Calculated properties

tetragonal FeNi4 (I4/m) was studied in DFT (LDA), where its density of states within about 0.4 eV of the Fermi energy equals 1.215 states/eV per atom, its spin polarisation in the vicinity of the Fermi level equals -53.91 % and its highest spin magnetic moment among all atomic sites equals 2.634 μB. Within DFT-PBEsol, orthorhombic La2Pd2Ag (Cmmm) is found to have a density of states within about 0.4 eV of the Fermi energy of 0.717 states/eV per atom. monoclinic Ba4Cu3Ag3 (P2/m) (1 + 1 superlattice) was studied in vdW-DF, where its density of states within about 0.4 eV of the Fermi energy equals 0.531 states/eV per atom. hexagonal MgAu2Al (P6_3/mmc) was studied in DFT-PBEsol, where its density of states within about 0.4 eV of the Fermi energy equals 0.219 states/eV per atom. Within DFT-PBEsol, orthorhombic In2Au4BiSb (Amm2) (2 + 2 superlattice) is found to have a density of states within about 0.4 eV of the Fermi energy of 0.379 states/eV per atom. tetragonal NiSiGe (P4/nmm) (1 + 1 superlattice) was studied in MVS, where its density of states within about 0.4 eV of the Fermi energy equals 0.282 states/eV per atom. Within DFT-r2SCAN, cubic Nb3Tl (Pm-3n) is found to have a density of states within about 0.4 eV of the Fermi energy of 1.252 states/eV per atom. Within vdW-DF3-opt1, orthorhombic IrSi is found to have a density of states within about 0.4 eV of the Fermi energy of 0.448 states/eV per atom. Within DFT-r2SCAN, rhombohedral Ta2GaC (R3m) is found to have a density of states within about 0.4 eV of the Fermi energy of 0.298 states/eV per atom. orthorhombic InGaBiAs (Pmm2) (3 + 3 superlattice) was studied in vdW-DF3-opt1, where its density of states within about 0.4 eV of the Fermi energy equals 0.141 states/eV per atom. Within DFT-PBEsol, triclinic Pt3PdCoNiSi3Ge3 (P1) (2 + 2 superlattice) is found to have a density of states within about 0.4 eV of the Fermi energy of 0.199 states/eV per atom. Within DFT-PBEsol, Ba2Pt2InSnGe4 (P4mm) (1 + 1 superlattice) is found to have a density of states within about 0.4 eV of the Fermi energy of 0.351 states/eV per atom, a G_Hill of 35.26 GPa, a Hill Young's modulus EH of 92.28 GPa, a Poisson's ratio (Hill) of 0.308, a speed of sound (longitudinal, polycrystalline) of 3.843 km/s and a polycrystalline transverse sound velocity of 2.022 km/s. tetragonal Nd2InTl (P4/mmm) was studied in PBEsol+U, where its density of states within about 0.4 eV of the Fermi energy equals 0.765 states/eV per atom, its spin polarisation in the vicinity of the Fermi level equals 13.12 % and its highest spin magnetic moment among all atomic sites equals 3.877 μB. orthorhombic Pt10InPb (Pmmm) was studied in SOGGA, where its density of states within about 0.4 eV of the Fermi energy equals 0.869 states/eV per atom. Within DFT-PBEsol, orthorhombic Ti2Cu3Ag3 (Pmm2) (1 + 1 superlattice) is found to have a density of states within about 0.4 eV of the Fermi energy of 0.645 states/eV per atom. trigonal Mn2Co2SiGe (P-3m1) (2 + 2 superlattice) was studied in DFT-r2SCAN, where its density of states within about 0.4 eV of the Fermi energy equals 0.492 states/eV per atom, its spin polarisation in the vicinity of the Fermi level equals -16.04 % and its highest spin magnetic moment among all atomic sites equals 3.586 μB.